Computed values

* an isolated pair of neutral Cl and Pb atoms, lowest electronic state found, relative to the separate atoms: scalar-relativistic LDA (remark: not checked against measurements; lacks spin-orbit coupling, which matters here) interaction energy at a separation of 1 Å 163.3 eV, interaction energy at a separation of 1.1 Å 107.5 eV, interaction energy at a separation of 1.2 Å 71.22 eV, interaction energy at a separation of 1.3 Å 46.84 eV, interaction energy at a separation of 1.4 Å 30.13 eV, interaction energy at a separation of 1.5 Å 18.60 eV